First-principles data

A surface Ni atom (bonded to H and 4 Si, and to Si of the adsorbate; 0.1 Å above the adsorbate-free surface's top heavy atom) beside reacted SiH3Cl (split into SiH3 (on Ni and Si) and Cl (on Si)) on bare NiSi (010) substrate (Pnma axes, b < a, c) (coverage 0.89 × 10¹⁴ cm⁻²) was studied in r²SCAN+rVV10 (remark: the thin slab distorts; the surface is metastable, as it has a lower form; other products may be lower), where its bond distance R(Ni–H) equals 1.64 Å, its minimum Ni–Si bond length equals 2.25 Å, its largest bonded Ni–Si distance equals 2.41 Å and its Ni–Si bond length to the adsorbate equals 2.48 Å.